Relaxed structures from a DFT study of C2H5 adsorbed on Mo(110) precovered with 1.1 PhMe per nm²

They can include metastable forms and reference structures, such as a clean host or a free molecule. Learned potentials proposed many of the starting structures, and made any amorphous part.

A slab (C16H21Mo100), relaxed in rev-vdW-DF2 with the first 50 atoms held:
137
Lattice="13.6343 0 0 -4.5448 12.8545 0 0 0 25" pbc="T T F"
Mo 0 0 6
Mo 2.727 0 6
Mo 5.454 0 6
Mo 8.181 0 6
Mo 10.907 0 6
Mo -0.909 2.571 6
Mo 1.818 2.571 6
Mo 4.545 2.571 6
Mo 7.272 2.571 6
Mo 9.998 2.571 6
Mo -1.818 5.142 6
Mo 0.909 5.142 6
Mo 3.636 5.142 6
Mo 6.363 5.142 6
Mo 9.089 5.142 6
Mo -2.727 7.713 6
Mo 0 7.713 6
Mo 2.727 7.713 6
Mo 5.454 7.713 6
Mo 8.181 7.713 6
Mo -3.636 10.284 6
Mo -0.909 10.284 6
Mo 1.818 10.284 6
Mo 4.545 10.284 6
Mo 7.272 10.284 6
Mo 0.909 1.286 8.226
Mo 3.636 1.286 8.226
Mo 6.363 1.286 8.226
Mo 9.089 1.286 8.226
Mo 11.816 1.286 8.226
Mo 0 3.856 8.226
Mo 2.727 3.856 8.226
Mo 5.454 3.856 8.226
Mo 8.181 3.856 8.226
Mo 10.907 3.856 8.226
Mo -0.909 6.427 8.226
Mo 1.818 6.427 8.226
Mo 4.545 6.427 8.226
Mo 7.272 6.427 8.226
Mo 9.999 6.427 8.226
Mo -1.818 8.998 8.226
Mo 0.909 8.998 8.226
Mo 3.636 8.998 8.226
Mo 6.363 8.998 8.226
Mo 9.089 8.998 8.226
Mo -2.727 11.569 8.226
Mo 0 11.569 8.226
Mo 2.727 11.569 8.226
Mo 5.454 11.569 8.226
Mo 8.181 11.569 8.226
Mo 8.188 0.009 10.447
Mo 1.825 2.578 10.439
Mo 9.985 2.566 10.441
Mo 11.813 5.14 10.438
Mo 6.362 5.151 10.447
Mo 0.003 7.712 10.43
Mo 1.825 10.28 10.436
Mo 7.261 10.273 10.439
Mo 0.004 0.001 10.455
Mo 2.708 -0.001 10.463
Mo -0.911 2.58 10.468
Mo 4.539 2.564 10.455
Mo 7.264 2.576 10.47
Mo 3.642 5.136 10.453
Mo 9.096 5.125 10.45
Mo 0.906 5.151 10.477
Mo -2.704 7.712 10.455
Mo 2.708 7.71 10.458
Mo 5.435 7.729 10.462
Mo 8.203 7.704 10.46
Mo -0.909 10.278 10.475
Mo 4.534 10.302 10.453
Mo 9.99 10.299 10.468
Mo 0.918 12.85 10.464
Mo 6.365 12.847 10.468
Mo 0.874 1.272 12.634
Mo 3.655 1.296 12.586
Mo 6.363 1.311 12.586
Mo 9.076 1.291 12.581
Mo 11.758 1.311 12.563
Mo 0.056 3.807 12.614
Mo 2.729 3.843 12.603
Mo 5.446 3.862 12.612
Mo 8.158 3.879 12.586
Mo 1.862 6.406 12.581
Mo 4.572 6.402 12.592
Mo 7.246 6.431 12.582
Mo -1.86 8.989 12.563
Mo 6.382 9.004 12.582
Mo 9.066 9.003 12.571
Mo -0.019 11.616 12.576
Mo 5.482 11.559 12.589
Mo 8.185 11.602 12.636
Mo 10.902 3.881 12.689
Mo -0.922 6.417 12.657
Mo 9.972 6.443 12.741
Mo 0.932 8.998 12.654
Mo 3.666 8.981 12.742
Mo -2.736 11.572 12.71
Mo 2.728 11.559 12.688
C -3.954 12.427 14.419
C -1.135 4.683 14.619
C 1.161 10.773 14.615
H -2.152 11.076 14.639
H 0.586 0.67 14.702
H 8.637 12.082 14.698
C 10.042 4.909 14.848
C -0.969 6.117 14.837
C -2.156 6.933 14.786
C 2.166 8.514 14.804
C 0.985 9.337 14.836
C 3.615 10.531 14.835
H -0.252 4.059 14.886
C 11.203 4.066 14.875
C 10.13 6.369 14.919
C 3.518 9.071 14.919
H 0.29 11.41 14.878
C 2.459 11.382 14.875
H 2.067 7.475 15.148
H -2.061 7.979 15.118
H 9.095 4.474 15.194
H 4.566 10.961 15.174
H 11.146 3.078 15.336
H -0.071 6.491 15.335
H 0.086 8.971 15.338
C -2.921 11.682 15.255
H 2.522 12.367 15.338
H 9.121 8.184 15.548
H 8.103 6.731 15.602
H 4.511 7.254 15.571
H 5.549 8.696 15.585
C 9.125 7.105 15.777
C 4.524 8.337 15.779
H -3.381 10.912 15.893
H -2.299 12.362 15.852
H 9.361 6.978 16.852
H 4.302 8.486 16.853

A slab (C16H21Mo100), relaxed in rev-vdW-DF2 with the first 50 atoms held:
137
Lattice="13.6343 0 0 -4.5448 12.8545 0 0 0 25" pbc="T T F"
Mo 0 0 6
Mo 2.727 0 6
Mo 5.454 0 6
Mo 8.181 0 6
Mo 10.907 0 6
Mo -0.909 2.571 6
Mo 1.818 2.571 6
Mo 4.545 2.571 6
Mo 7.272 2.571 6
Mo 9.998 2.571 6
Mo -1.818 5.142 6
Mo 0.909 5.142 6
Mo 3.636 5.142 6
Mo 6.363 5.142 6
Mo 9.089 5.142 6
Mo -2.727 7.713 6
Mo 0 7.713 6
Mo 2.727 7.713 6
Mo 5.454 7.713 6
Mo 8.181 7.713 6
Mo -3.636 10.284 6
Mo -0.909 10.284 6
Mo 1.818 10.284 6
Mo 4.545 10.284 6
Mo 7.272 10.284 6
Mo 0.909 1.286 8.226
Mo 3.636 1.286 8.226
Mo 6.363 1.286 8.226
Mo 9.089 1.286 8.226
Mo 11.816 1.286 8.226
Mo 0 3.856 8.226
Mo 2.727 3.856 8.226
Mo 5.454 3.856 8.226
Mo 8.181 3.856 8.226
Mo 10.907 3.856 8.226
Mo -0.909 6.427 8.226
Mo 1.818 6.427 8.226
Mo 4.545 6.427 8.226
Mo 7.272 6.427 8.226
Mo 9.999 6.427 8.226
Mo -1.818 8.998 8.226
Mo 0.909 8.998 8.226
Mo 3.636 8.998 8.226
Mo 6.363 8.998 8.226
Mo 9.089 8.998 8.226
Mo -2.727 11.569 8.226
Mo 0 11.569 8.226
Mo 2.727 11.569 8.226
Mo 5.454 11.569 8.226
Mo 8.181 11.569 8.226
Mo 0.012 0.01 10.441
Mo 5.447 0.008 10.439
Mo 4.56 2.567 10.447
Mo 7.271 2.583 10.447
Mo -1.814 5.137 10.439
Mo 0.899 5.154 10.448
Mo 0.013 7.72 10.444
Mo 5.451 7.698 10.447
Mo 8.172 7.714 10.446
Mo -0.922 10.277 10.442
Mo 8.177 0.006 10.477
Mo 1.819 2.571 10.472
Mo 9.993 2.563 10.451
Mo 12.704 2.57 10.452
Mo 3.634 5.138 10.451
Mo 6.357 5.138 10.465
Mo 9.096 5.133 10.473
Mo -2.718 7.705 10.462
Mo 2.736 7.711 10.46
Mo -3.639 10.296 10.46
Mo 1.81 10.288 10.465
Mo 4.563 10.284 10.463
Mo 7.268 10.288 10.453
Mo -1.803 12.841 10.451
Mo 6.373 12.844 10.484
Mo 0.892 1.263 12.561
Mo 9.093 1.31 12.562
Mo 11.833 1.286 12.581
Mo 2.744 3.874 12.562
Mo 5.442 3.873 12.585
Mo 8.174 3.865 12.584
Mo 1.841 6.412 12.589
Mo 4.561 6.445 12.604
Mo 7.271 6.451 12.607
Mo 9.955 6.47 12.615
Mo -1.804 9.005 12.575
Mo 0.901 8.981 12.568
Mo 3.622 8.985 12.585
Mo 6.394 9.004 12.625
Mo 9.148 8.958 12.578
Mo 2.744 11.508 12.584
Mo 8.175 11.53 12.636
Mo -2.759 11.575 12.593
Mo 3.609 1.305 12.739
Mo 6.333 1.281 12.693
Mo 0.022 3.837 12.738
Mo 10.925 3.873 12.697
Mo -0.898 6.416 12.676
Mo -0.008 11.57 12.679
Mo 5.462 11.564 12.708
C 6.693 10.684 14.402
C 11.188 5.68 14.58
H 4.866 11.995 14.643
C 1.516 12.293 14.578
H 6.702 9.585 14.682
H 7.737 11.028 14.684
C 12.191 3.44 14.841
H 2.391 11.654 14.844
C 6.254 0.875 14.863
C 3.726 1.09 14.919
C 5.053 1.677 14.851
C -0.115 4.027 14.922
C 10.991 4.247 14.867
C 0.004 5.474 14.859
C -1.158 6.31 14.866
H 10.307 6.314 14.851
C 0.228 11.665 14.871
C -0.934 12.497 14.853
H 12.099 2.407 15.2
H 5.144 2.708 15.217
H 0.957 5.909 15.186
C 5.664 11.421 15.249
H -1.889 12.06 15.174
H -1.115 7.305 15.312
H 0.184 10.667 15.311
H 2.926 1.659 15.398
H 0.683 3.456 15.402
H 8.345 0.883 15.457
H 8.91 4.309 15.471
C 7.374 1.294 15.781
H 7.463 2.388 15.803
H 9.73 2.752 15.771
C 9.863 3.842 15.779
H 5.064 10.735 15.865
H 6.12 12.205 15.87
H 7.184 0.942 16.815
H 10.072 4.157 16.82

A slab (C16H21Mo100), relaxed in rev-vdW-DF2 with the first 50 atoms held:
137
Lattice="13.6343 0 0 -4.5448 12.8545 0 0 0 25" pbc="T T F"
Mo 0 0 6
Mo 2.727 0 6
Mo 5.454 0 6
Mo 8.181 0 6
Mo 10.907 0 6
Mo -0.909 2.571 6
Mo 1.818 2.571 6
Mo 4.545 2.571 6
Mo 7.272 2.571 6
Mo 9.998 2.571 6
Mo -1.818 5.142 6
Mo 0.909 5.142 6
Mo 3.636 5.142 6
Mo 6.363 5.142 6
Mo 9.089 5.142 6
Mo -2.727 7.713 6
Mo 0 7.713 6
Mo 2.727 7.713 6
Mo 5.454 7.713 6
Mo 8.181 7.713 6
Mo -3.636 10.284 6
Mo -0.909 10.284 6
Mo 1.818 10.284 6
Mo 4.545 10.284 6
Mo 7.272 10.284 6
Mo 0.909 1.286 8.226
Mo 3.636 1.286 8.226
Mo 6.363 1.286 8.226
Mo 9.089 1.286 8.226
Mo 11.816 1.286 8.226
Mo 0 3.856 8.226
Mo 2.727 3.856 8.226
Mo 5.454 3.856 8.226
Mo 8.181 3.856 8.226
Mo 10.907 3.856 8.226
Mo -0.909 6.427 8.226
Mo 1.818 6.427 8.226
Mo 4.545 6.427 8.226
Mo 7.272 6.427 8.226
Mo 9.999 6.427 8.226
Mo -1.818 8.998 8.226
Mo 0.909 8.998 8.226
Mo 3.636 8.998 8.226
Mo 6.363 8.998 8.226
Mo 9.089 8.998 8.226
Mo -2.727 11.569 8.226
Mo 0 11.569 8.226
Mo 2.727 11.569 8.226
Mo 5.454 11.569 8.226
Mo 8.181 11.569 8.226
Mo 5.454 0.001 10.435
Mo 13.629 0.004 10.445
Mo 1.824 2.579 10.441
Mo 7.266 2.577 10.436
Mo 0.911 5.138 10.448
Mo 9.091 5.156 10.443
Mo 5.449 7.712 10.447
Mo -0.904 10.277 10.435
Mo 7.272 10.273 10.445
Mo 2.739 0.008 10.469
Mo 8.17 0.001 10.473
Mo 10.925 -0.001 10.463
Mo 4.555 2.553 10.459
Mo 9.992 2.574 10.47
Mo 12.727 2.556 10.47
Mo -1.813 5.141 10.467
Mo 3.653 5.132 10.46
Mo 6.379 5.142 10.456
Mo -0.017 7.713 10.45
Mo 2.707 7.724 10.459
Mo 8.174 7.714 10.47
Mo 10.901 7.704 10.451
Mo -3.634 10.275 10.463
Mo 1.813 10.304 10.457
Mo 4.555 10.286 10.452
Mo 9.114 1.238 12.578
Mo 0.905 1.257 12.631
Mo 3.596 1.317 12.584
Mo 0.002 3.87 12.59
Mo 2.693 3.86 12.584
Mo 10.925 3.881 12.565
Mo -0.886 6.422 12.586
Mo 1.833 6.409 12.587
Mo 4.532 6.447 12.588
Mo 7.249 6.443 12.587
Mo 9.998 6.44 12.573
Mo 3.671 8.975 12.588
Mo 6.367 9.009 12.607
Mo 9.069 9.015 12.592
Mo 2.753 11.532 12.585
Mo -2.712 11.563 12.569
Mo 5.445 11.557 12.586
Mo 8.212 11.572 12.63
Mo 6.355 1.309 12.667
Mo 11.825 1.287 12.711
Mo 5.417 3.885 12.73
Mo 8.172 3.856 12.69
Mo -1.792 8.989 12.691
Mo 0.94 8.973 12.745
Mo 0.019 11.554 12.665
C 13.042 0.415 14.411
H 11.222 1.731 14.638
C 7.946 2.118 14.585
C -1.543 10.788 14.632
H 0.451 0.763 14.688
H 8.506 12.17 14.688
C 6.939 4.353 14.83
C -0.521 8.54 14.845
C 0.92 10.563 14.791
C -0.241 11.413 14.848
C 6.65 1.482 14.856
H 8.817 1.478 14.855
C 5.493 2.322 14.869
C 8.138 3.551 14.87
C 5.61 3.766 14.918
C 0.831 9.102 14.92
C -1.7 9.359 14.876
H -2.418 11.414 14.905
H 1.876 10.993 15.126
H 4.54 1.898 15.205
H 7.028 5.393 15.174
H -0.619 7.504 15.194
H 6.62 0.503 15.34
C 12.011 1.153 15.251
H -2.61 8.982 15.347
H -0.181 12.386 15.34
H 10.251 3.562 15.391
H 4.811 4.343 15.389
H 1.842 7.311 15.609
H 2.871 8.758 15.571
C 9.297 4.008 15.722
H 9.413 5.102 15.67
C 1.851 8.4 15.787
H 11.405 0.469 15.863
H 12.464 1.939 15.872
H 9.139 3.726 16.782
H 1.641 8.578 16.859

A slab (C16H21Mo100), relaxed in rev-vdW-DF2 with the first 50 atoms held:
137
Lattice="13.6343 0 0 -4.5448 12.8545 0 0 0 25" pbc="T T F"
Mo 0 0 6
Mo 2.727 0 6
Mo 5.454 0 6
Mo 8.181 0 6
Mo 10.907 0 6
Mo -0.909 2.571 6
Mo 1.818 2.571 6
Mo 4.545 2.571 6
Mo 7.272 2.571 6
Mo 9.998 2.571 6
Mo -1.818 5.142 6
Mo 0.909 5.142 6
Mo 3.636 5.142 6
Mo 6.363 5.142 6
Mo 9.089 5.142 6
Mo -2.727 7.713 6
Mo 0 7.713 6
Mo 2.727 7.713 6
Mo 5.454 7.713 6
Mo 8.181 7.713 6
Mo -3.636 10.284 6
Mo -0.909 10.284 6
Mo 1.818 10.284 6
Mo 4.545 10.284 6
Mo 7.272 10.284 6
Mo 0.909 1.286 8.226
Mo 3.636 1.286 8.226
Mo 6.363 1.286 8.226
Mo 9.089 1.286 8.226
Mo 11.816 1.286 8.226
Mo 0 3.856 8.226
Mo 2.727 3.856 8.226
Mo 5.454 3.856 8.226
Mo 8.181 3.856 8.226
Mo 10.907 3.856 8.226
Mo -0.909 6.427 8.226
Mo 1.818 6.427 8.226
Mo 4.545 6.427 8.226
Mo 7.272 6.427 8.226
Mo 9.999 6.427 8.226
Mo -1.818 8.998 8.226
Mo 0.909 8.998 8.226
Mo 3.636 8.998 8.226
Mo 6.363 8.998 8.226
Mo 9.089 8.998 8.226
Mo -2.727 11.569 8.226
Mo 0 11.569 8.226
Mo 2.727 11.569 8.226
Mo 5.454 11.569 8.226
Mo 8.181 11.569 8.226
Mo 1.826 2.584 10.449
Mo 7.261 2.575 10.44
Mo 0.898 5.137 10.439
Mo 6.38 5.136 10.447
Mo 9.085 5.151 10.438
Mo 2.718 7.714 10.434
Mo 4.549 10.299 10.443
Mo 0.896 12.853 10.442
Mo 2.723 0.014 10.459
Mo 8.161 0.005 10.473
Mo 13.63 0.003 10.457
Mo -0.906 2.561 10.473
Mo 4.557 2.56 10.456
Mo 9.99 2.574 10.473
Mo 3.642 5.135 10.473
Mo 11.811 5.149 10.466
Mo 0.005 7.702 10.457
Mo 5.441 7.721 10.46
Mo 8.171 7.707 10.461
Mo 10.897 7.718 10.457
Mo -0.891 10.274 10.463
Mo 1.834 10.285 10.46
Mo 7.269 10.267 10.451
Mo 9.995 10.285 10.452
Mo 6.376 12.851 10.468
Mo 9.112 1.245 12.577
Mo 0.898 1.253 12.632
Mo 3.601 1.285 12.593
Mo 2.688 3.844 12.57
Mo -0.001 3.87 12.574
Mo 10.916 3.884 12.565
Mo -0.931 6.448 12.581
Mo 4.579 6.426 12.574
Mo 7.266 6.449 12.583
Mo 9.993 6.443 12.586
Mo -1.85 8.998 12.602
Mo 6.386 9.017 12.591
Mo 9.091 9.023 12.608
Mo -2.681 11.527 12.576
Mo -0.01 11.584 12.577
Mo 2.693 11.57 12.585
Mo 5.443 11.561 12.565
Mo 8.217 11.581 12.628
Mo 6.356 1.301 12.694
Mo 11.821 1.287 12.711
Mo 5.411 3.882 12.738
Mo 8.162 3.857 12.692
Mo 1.796 6.451 12.68
Mo 0.88 9.017 12.746
Mo 3.629 8.992 12.685
C 13.051 0.407 14.405
C 7.938 2.102 14.591
C 3.46 7.29 14.589
H 0.462 0.749 14.685
H 11.235 1.727 14.651
H 8.516 12.162 14.683
C 6.921 4.333 14.838
H 4.353 6.675 14.85
C 2.431 9.516 14.807
C 6.65 1.467 14.883
H 8.817 1.468 14.853
C 5.485 2.294 14.887
C 8.126 3.539 14.87
C 5.594 3.741 14.925
C 2.174 6.643 14.867
C 1.009 7.468 14.912
C 3.642 8.724 14.863
C 1.109 8.912 14.934
H 2.514 10.56 15.144
H 4.539 1.856 15.225
H 7.01 5.373 15.181
H 6.617 0.477 15.341
C 12.024 1.143 15.255
H 2.148 5.65 15.321
H 0.069 7.026 15.259
H 10.235 3.549 15.404
H 4.798 4.308 15.415
H 5.743 8.682 15.402
H 0.31 9.484 15.409
H 4.96 10.268 15.611
C 9.28 3.996 15.729
H 9.398 5.09 15.677
C 4.805 9.182 15.707
H 11.422 0.456 15.866
H 12.483 1.922 15.881
H 9.115 3.714 16.788
H 4.632 8.948 16.776
